DFT-HSE06 run on Be4S3O (#215) finished: theoretical bandgap = 3.52 eV
DFT-PBEsol run on IrRu2V3 (#12), at the lattice parameters of V3Co2Ir (remark: without LO-TO splitting) finished: highest optical phonon frequency at Γ = 319 cm^-1
HSE06+BSE run on NbLaO4 (#141) (remark: doubtful) finished: Eb^exc of the direct-exciton ground state = 0.939 eV, optical gap (lowest bright exciton) = 4.966 eV, refractive index at 589 nm including excitonic effects = 2.047 [experiment: NbLaO4 (fergusonite, C2/c): refractive index = 2.094 (single crystal, middle principal value)]
PET-OMAD-S+D3(BJ) (machine-learned potential) run on monoclinic HfO2 (#14) finished: total energy with respect to the Pca21 structure = -14.72 meV atom⁻¹